Computed values

| crystal | space group | system | lab value | theory | remark | result |
|---|---|---|---|---|---|---|
| Cu3 Pt1 Y4 | Pmm2 | - | - | HSE06 | - | formation energy per atom -0.56 eV/atom |
| Hf2Si (dihafnium silicide) | P-62m | (10-10)-oriented surface, slab thickness = 6.3 Å | - | HSE06 | - | DOS within ~0.2 eV of EF 0.904 states/eV per atom |
| Fe1 Mn1 Ti2(110) surface | Fm-3m | slab thickness = 4.1 Å | - | PBEsol+DMFT | - | largest paramagnetic-state d-shell local moment at long times 2.452 μ_B; maximum short-time (τ = 0) d-shell moment 2.929 μ_B |
| InAlBP3 | Imm2 | - | - | SevenNet-l3i5+D3(BJ) (machine-learned potential) | doubtful: it relaxed to a cell whose proportions differ from the given one's by over 8% | volume per atom 17.3 Å³/atom |
| Zn7S4Se3 | R3m | As substituting for Se (site 1 of 3), 1 in 9 | - | AK13 | - | calculated largest spacing between adjacent energy levels near the Fermi level 2.546 eV; calculated E_LUMO − E_HOMO 0.000 eV |
| Ag1 Ca1 Sr1(110) surface | C2/m | slab thickness = 8.1 Å | - | HSE06 | - | work function Φ 2.51 eV |
| Sr2Pd3AuSnGe3 | Cm | - | - | PET-OMAD-S (machine-learned potential) | - | volume per atom 20.5 Å³/atom |
| Cs2SnCl6 | P-3m1 | (10-10) surface, 12.5 Å film | - | HSE06 | - | E_vac − E_CBM 3.00 eV |
| Ir1 Mg3 Y4 | P4/mmm | - | - | MS-B86bl | - | DOS within ~0.4 eV of EF 0.790 states/eV per atom |
| Ga3 Ru1 Sr2 | P6_3/mmc | - | - | PBEsol | - | lowest optical-branch frequency at the BZ center (negative for an imaginary mode) 70.30 1/cm |
| Ag1 Cu2 Ni1(100) surface | I4/mmm | slab thickness = 9.3 Å | - | r²SCAN+rVV10 | - | calculated Eg 0.00 eV |
| Ni2 Pd1 Pt1 | - | (11-20)-oriented film, t ≈ 8 Å, outermost Pd atoms replaced with Zn | - | PBEsol | - | average nearest-neighbor distance ⟨dNN⟩ 2.484 angstrom; distance between the outermost atomic planes 6.622 angstrom; minimum distance d_min from a substitution site to any atom in the rest of the slab 2.531 angstrom |
| Ag2 Ge1 S3 | Cmc2_1 | Cd_Ag, dopant: Cd, 25% | - | r2SCAN | - | lattice parameter along the a axis 11.71 angstrom; length of lattice vector b 6.943 angstrom; c-axis lattice parameter 6.760 angstrom; average distance from the dopant site to its 4 nearest neighbors 2.555 angstrom; ΔV/V (per-atom volumes) 1.641 % |
| Cd2 Mg1 S2 Se1(100) surface | Imm2 | slab thickness = 4.1 Å | - | HISS | - | calculated Eg (direct) 3.753 eV |
| Ir1 Li8 O6 | R-3 | P_O, dopant: P, 16.7% | - | PBEsol | - | DOS within ~0.4 eV of EF 0.255 states/eV per atom; spin polarisation in the vicinity of the Fermi level -3.09 %; total spin magnetic moment of the cell 1.585 μ_B; largest on-site spin moment 0.416 μ_B |
| Ga1 Mg1 Sc2 | Fm-3m | - | - | r²SCAN-L | - | DOS within ~0.4 eV of EF 0.688 states/eV per atom |
| Ag2 Ge1 In2 O6 | C2/m | - | - | PBEsol | without LO-TO splitting | highest Γ-point phonon frequency 612 1/cm |
| Al6 Co1 Ga2(001) surface | Immm | slab thickness = 18.7 Å | - | LDA | - | work function Φ 4.52 eV |
| Sr4Mg3Zn2 | - | (110) film, about 8 Å thick (on the ordered crystal's own axes), with In for the outermost Zn | - | HSE06 | - | work function Φ 2.84 eV |
| Ag1 As1 O4 Zn1 | I-4 | - | - | HISS+SOC | - | calculated Eg 3.66 eV |
| Al1 As3 B2 | P3m1 | - | - | r2SCAN | - | lattice parameter along the a axis 3.578 angstrom; c-axis lattice parameter 8.987 angstrom |
| Al3 Cu1 Ge2 Y3 | P31m | V_Y^0, pure-element reservoirs, 27-atom supercell | - | r²SCAN+rVV10+SOC | - | defect formation energy 3.28 eV |
| Cs2 H6 Ir1 K1 | Fm-3m | K_Cs^0, pure-element reservoirs, 40-atom supercell | - | r2SCAN | - | defect formation energy 0.01 eV |
| SiO2 (silica) | P2_12_12_1 | Be_Si (site 2 of 2), dopant: Be, 6.25% | undoped SiO2 (amorphous): band gap = 8.8 eV (photoconductivity threshold taken as the gap) | DD-r²SCANH | - | calculated largest spacing between adjacent energy levels near the Fermi level 4.612 eV; calculated E_LUMO − E_HOMO 4.005 eV; total spin magnetic moment of the cell 2 μ_B; largest on-site spin moment 0.441 μ_B |
| ordered TaSi0.5Ge0.5 | Pmm2 | Ta_Si^0, 32-atom host supercell | - | PBEsol | - | DOS within ~0.4 eV of EF 0.438 states/eV per atom |
| As3 Ba2 Bi1 Pd4 | C222 | - | - | HSE06 | - | DOS within ~0.4 eV of EF 0.444 states/eV per atom |
| S3 Ti1 V1 | P2_1/m | - | - | HSE06 | - | DOS within ~0.4 eV of EF 0.409 states/eV per atom |
| Cs2PoCl2Br4 | I4/mmm | - | - | PBEsol | without LO-TO splitting | highest Γ-point phonon frequency 254 1/cm |
| Ti2AlC MAX phase | - | Ir_Al, 1 out of 8 | - | HSEsol | - | DOS within ~0.4 eV of EF 0.373 states/eV per atom |
| Ag2 Ba1 Sb2(110) surface | P4/nmm | slab thickness = 4.8 Å | - | PBEsol | - | work function Φ 3.87 eV |
| Mn1 Ni2 Zn1 | P4/mmm | - | - | r²SCAN+rVV10 | - | DOS within ~0.4 eV of EF 0.317 states/eV per atom; spin polarisation in the vicinity of the Fermi level -5.72 %; largest on-site spin moment 3.771 μ_B |
| Ag2 Li3 Lu1 | C2/m | - | - | r2SCAN | - | volumetric mass density 5.954 g/cm3; average nearest-neighbor distance ⟨dNN⟩ 2.802 angstrom; c-axis lattice parameter 6.888 angstrom; cell angle beta (conventional cell) 109.6 degrees; mean Li–neighbor distance (12 nearest neighbors) 3.051 angstrom |